Simulation summary

1. the reaction Ti(N(CH3)2)(Cp)* → Ti(Cp)* + N(CH3)2* on Al-terminated γ-TiAl(110): rev-vdW-DF2 dTS(Ti-N), breaking bond 3.11 Å, magnitude of the imaginary vibrational wavenumber at the saddle point, slab kept rigid 168 cm^-1, Bader charge on the adsorbate in the transition state (net) -0.38 e, ZPE correction to the forward barrier -0.04 eV
2. reaction Ti(N(CH3)2)2Cl* → Ti(N(CH3)2)Cl* + N(CH3)2* on Si-terminated C54-TiSi2(111): rev-vdW-DF2 dTS(Ti-N), breaking bond 2.91 Å, magnitude of the imaginary vibrational wavenumber at the saddle point, slab kept rigid 42 cm^-1, Bader charge on the adsorbate in the transition state (net) -0.62 e, ZPE correction to the forward barrier -0.02 eV
3. reaction Ti(CH3NCH2)(N(CH3)2)2(Cp)* → Ti(N(CH3)2)2(Cp)* + CH3NCH2* on Al-terminated Al3Ti(110): rev-vdW-DF2 dTS(Ti-N), breaking bond 2.87 Å, magnitude of the imaginary vibrational wavenumber at the saddle point, slab kept rigid 39 cm^-1, Bader charge on the adsorbate in the transition state (net) -2.00 e, ZPE correction to the forward barrier -0.02 eV
4. the reaction TiHN* → TiH* + N* on N/Ti-terminated TiN(100): rev-vdW-DF2 (remark: the saddle has no imaginary mode on a rigid slab) dTS(Ti-N), breaking bond 3.33 Å, Bader charge on the adsorbate in the transition state (net) -0.42 e, ZPE correction to the forward barrier -0.02 eV